DFT results

Ta on Al's site in alpha-Al2O3 (space group R-3c) (charge -3, spin 1/2, about C1 symmetry, nucleus: Al with 5 O at 1.82 to 2.10 Å, 2.52 Å from the atom with the most spin) was studied in r2SCAN on HSE06 geometries (remark: this charge is never the stable one), where its ²⁷Al quadrupolar coupling constant equals -9.28 MHz and its local spin population from Voronoi analysis equals 0.040 electrons.

Within HSE, Os on Al's site in wurtzite AlN (space group P63mc) (charge -2, spin 3/2, about C3v symmetry, nucleus: Al with 4 N at 1.87 to 1.90 Å, 5.22 Å from the atom with the most spin, mean of 6 alike) is found to have a ²⁷Al quadrupolar coupling constant of 2.37 MHz, an electric field gradient asymmetry parameter of 0.76, a local spin population from Voronoi analysis of 0.003 electrons, a PAW-sphere s spin population of the atom of 0.001 electrons and a p-projected spin magnetization within the atom's PAW sphere of 0.001 electrons.